First-principles data

Ni4VO4(PO4)F2 in P21 | r2SCAN+U | crystal density: 4.09 g/cm^3 | energy above the convex hull of competing phases: 29 meV per atom
GaInS2 in Pnma, No. 62 | r2SCAN+rVV10 | crystal density: 4.42 g/cm^3 | energy above the convex hull of competing phases: 28 meV per atom | atomization energy per atom: 3.67 eV per atom
Th3O4S in R-3m, No. 166 | r2SCAN+rVV10 | crystal density: 9.74 g/cm^3 | energy above the convex hull of competing phases: 63 meV per atom | atomization energy per atom: 7.83 eV per atom
cubic perovskite BiRbO3 | optB88-vdW | crystal density: 7.11 g/cm^3 | energy above the convex hull of competing phases: 67 meV per atom | total DOS at the Fermi energy: 0.60 per eV per atom
CoBiSe in P2_13, No. 198 | r2SCAN+rVV10 | crystal density: 10.13 g/cm^3 | energy above the convex hull of competing phases: 83 meV per atom | atomization energy per atom: 3.57 eV per atom
OsRuK2O6 in R3, No. 146 | r2SCAN+rVV10 | crystal density: 5.34 g/cm^3 | energy above the convex hull of competing phases: 53 meV per atom | atomization energy per atom: 4.86 eV per atom
RuY3O in Pnma, No. 62 | r²SCAN | crystal density: 6.30 g/cm^3 | energy above the convex hull of competing phases: 19 meV per atom | atomization energy per atom: 5.79 eV per atom | total DOS at the Fermi energy: 0.42 per eV per atom
BiAgO2 in P2_1/m, No. 11 | r²SCAN | crystal density: 8.09 g/cm^3 | energy above the convex hull of competing phases: 13 meV per atom | atomization energy per atom: 3.56 eV per atom
GaSbS4 in I-4, No. 82 | r2SCAN+rVV10 | crystal density: 3.52 g/cm^3 | energy above the convex hull of competing phases: 99 meV per atom | atomization energy per atom: 3.40 eV per atom
Ta3RhSc2O6F12 in P-3, No. 147 | r2SCAN+rVV10 | crystal density: 5.39 g/cm^3 | energy above the convex hull of competing phases: 63 meV per atom | atomization energy per atom: 6.12 eV per atom
Sc2Mg6N in R-3m | r²SCAN | crystal density: 2.26 g/cm^3 | energy above the convex hull of competing phases: 26 meV per atom | atomization energy per atom: 3.04 eV per atom | total DOS at the Fermi energy: 0.41 per eV per atom
XeF2 in I4/mmm, No. 139 | r2SCAN+D4 | crystal density: 4.47 g/cm^3 | energy above the convex hull of competing phases: -20 meV per atom; vs experiment: density = 4300 kg/m³ (solid, 298 K)